First-principles data

formula & symmetry & system & functional & E(ε) − E(0) [meV per atom] & mean in-plane stress (negative in compression) [GPa] \\
\hline
rhombohedral Y2ScAlN4 & R-3m & +1.5% biaxial strain parallel to (10-10) & PET-OMat-S (machine-learned potential) & 5.298 & 4.486 \\